{"compound": "SrYAgSTe2", "space_group": "Cmcm", "method": "DFT (PBEsol)", "remark": "without LO-TO splitting", "highest optical phonon frequency at Γ [cm^-1]": 243}
{"compound": "CdHg3S2TeSe", "space_group": "Amm2", "method": "TM", "formation energy [eV/atom]": -0.2}
{"compound": "chalcopyrite MgSnSb2", "system": "(110) facet, thickness t = 4.6 Å", "method": "DFT (LDA)", "remark": "doubtful: it includes the strain energy of another functional's geometry", "surface energy per unit area [J/m2]": 0.5}
{"compound": "Ir3CuAl4", "space_group": "P4/mmm", "method": "BEEF-vdW", "density of states N(E) averaged over approximately EF ± 0.2 eV [states/eV per atom]": 0.208}
{"compound": "Zr2PtSi2", "space_group": "Immm", "system": "(100) facet, thickness t = 5.7 Å", "method": "DFT (PBEsol)", "density of states N(E) averaged over approximately EF ± 0.2 eV [states/eV per atom]": 0.708}
{"compound": "ZnAl2O4 spinel", "system": "P_O defect, 1-in-16 replacement", "method": "DFT (r2SCAN)", "substitution energy E_sub [eV]": 8.9}
{"compound": "MgZrPtPd", "space_group": "F-43m", "system": "neutral Pd-on-Pt antisite, 32-atom cell, from the pure elements", "method": "r²SCAN+rVV10", "formation energy E_f [eV]": 0.7}
{"compound": "Ti6PdSb2", "space_group": "P31m", "system": "V_Ti× defect (13-fold site), 27 atoms per supercell", "method": "DFT (PBEsol)", "density of states N(E) averaged over approximately EF ± 0.4 eV [states/eV per atom]": 1.043}
{"compound": "Sc6ReO12", "space_group": "R-3", "system": "(10-11) surface, 11.7 Å film", "method": "DFT (PBEsol)", "electron affinity (EA) [eV]": 4.6}
{"compound": "CaRuZn", "space_group": "C2/m", "system": "Sr substituting for Ca, 1 in 12", "method": "DFT (PBEsol)", "density of states N(E) averaged over approximately EF ± 0.4 eV [states/eV per atom]": 0.619}
{"compound": "Zr5Mo", "space_group": "P4/mmm", "system": "(101) facet, thickness t = 9.5 Å", "method": "SOGGA", "density of states N(E) averaged over approximately EF ± 0.2 eV [states/eV per atom]": 1.536}
{"compound": "Zr2S", "space_group": "P-3m1", "system": "(11-20) facet, thickness t = 3.5 Å", "method": "HISS", "remark": "doubtful: it includes the strain energy of another functional's geometry", "surface energy per unit area [J/m2]": 1.8}